Simulation summary

Within ωB97X-D3(BJ), gaseous In(SH)⁺ (doublet, cation of: (sulfanyl)indium) is found to have a distance between In and S of 2.429 Å.
gaseous In(SH)3⁻ (doublet, anion of: tris(sulfanyl)indium) was studied in ωB97X-D3(BJ), where its In–S distance (center to ligand) equals 2.499 Å and its angle between two In–S bonds equals 106 deg.